DFT results

* KGaO2 (potassium metagallate) (I-42d, No. 122): r2SCAN+rVV10 bulk modulus 71 GPa
* Ti2TaB4Bi (Pmmn, No. 59): r2SCAN+rVV10 bulk modulus 111 GPa
* YNi4Ge (Cccm, No. 66): r²SCAN bulk modulus 162 GPa
* CrV5F24 (P-1, No. 2): r2SCAN+rVV10 bulk modulus 30 GPa
* TiRe2B4 (Immm): r²SCAN bulk modulus 329 GPa
* Sr2PN3 (Cmce, No. 64): r2SCAN+rVV10 bulk modulus 116 GPa
* Sc7ZrNiCuGe6 (P-1, No. 2): r²SCAN bulk modulus 101 GPa
* SnH6C2P2O6 (P6_3, No. 173): r2SCAN+rVV10 bulk modulus 14 GPa
* Li2MgSnSe4 (Pmn21): r2SCAN+rVV10 bulk modulus 35 GPa
* Ru14B9 (P-6, No. 174): r²SCAN bulk modulus 318 GPa
* KNaMgSnSe4 (C2/c, No. 15): r2SCAN+rVV10 bulk modulus 22 GPa
* AgInF6 (R-3, No. 148): r2SCAN+rVV10 bulk modulus 43 GPa